Computed values

Calculations on W2Re2S4Te3Se [Pm] with PET-OMat-S (machine-learned potential) (remark: doubtful: it includes the strain energy of another functional's geometry) yield an energy of mixing from WReS2Se2 and WReS2Te2 in the Pm structure of -7.688 meV/atom.